Simulation summary

| formula | symmetry | case | functional | result |
|---|---|---|---|---|
| NbFe3 | P63/mmc | - | DFT (r2SCAN) | heat of formation 0.1 eV atom⁻¹ |
| SrAuAs | P63/mmc | - | DFT (r2SCAN) | Re(ε) at 633 nm 18; imaginary part of the relative permittivity at 633 nm 6.9 |
| Nb2RhAu2 | Immm | - | DFT (r2SCAN) | stiffness coefficient c44 103 GPa; stiffness coefficient c55 7.4 GPa; stiffness coefficient c66 109 GPa |
| HfIr2Pd | P4/mmm | - | DFT (r2SCAN) | unscreened plasma energy of the conduction electrons 5.50 eV; lowest principal unscreened plasma frequency 4.88 eV; lowest volume plasmon energy Ep 10.47 eV; absorptance averaged over the solar spectrum in the opaque limit 42 %; visible light transmission (VLT) through a 10 nm film 24 %; hyperbolic spectral bandwidth Δ(ħω) 0.00 eV |
| NaBaAsS3 | P21/c | - | r2SCAN+rVV10 | energy above hull (E_hull) 0.0 meV atom⁻¹; E_coh 3.93 eV atom⁻¹; theoretical density 3.55 g/cm³ |
| Cu2CmO4 | I41/a | - | r2SCAN+U | number of electrons in occupied 2p states per O atom 4.9; oxygen 2p band centre (filled states only, valence band top at zero) -3.07 eV |
| SbP2O7 | P21 | - | DFT (r2SCAN) | dNN(P–O) 1.52 angstrom; dNN(Sb–O) 2.09 angstrom |
| V2NiRu | P4/mmm | - | DFT (r2SCAN) | average volume per atom 13 Å^3/atom |
| Sr3Ir4Zn4 | I-43m | 193Ir Mössbauer effect | DFT (r2SCAN) | Ir isomer shift relative to Ir metal 0.46 mm/s |
| TlPm(SeO3)2 | C2/c | - | DFT (r2SCAN) | electron effective mass at 6° from the normal to the bc plane 1.1 mₑ; electron effective mass along the b axis 1.1 mₑ; electron effective mass me* at 6° from c 2.4 mₑ |
| Ag6AlF12 | R-3 | - | DFT (r2SCAN) | D(EF) 0.21 per eV per atom |
| Sr3NiGa3 | C2/m | - | DFT (r2SCAN) | heat of formation -0.4 eV atom⁻¹ |
| NaTlCu2F8 | I422 | - | DFT (r2SCAN) | valence-band separation Ev1 − Ev2 within the VBM spin channel 0.00 eV |
| PaIrS4 | Cccm | - | hybrid DFT (HSE06) | theoretical minimum direct band gap 1.66 eV; theoretical Eg (with SOC) 1.71 eV; theoretical smallest direct gap including spin–orbit coupling (SOC) 1.73 eV |
| NaH2I3 | Cmc21 | - | r2SCAN+rVV10 | dNN(H–I) 1.64 angstrom; dNN(Na–I) 3.07 angstrom |
| AgCuPd2F8 | C2/m | - | r2SCAN+U | orbital-resolved DOS at EF for Ag 4d (eV⁻¹ per Ag atom) 0.95; orbital-resolved DOS at EF for Cu 3d (eV⁻¹ per Cu atom) 0.015; orbital-resolved DOS at EF for Pd 4d (eV⁻¹ per Pd atom) 1.58; orbital-resolved DOS at EF for F 2p (eV⁻¹ per F atom) 0.16 |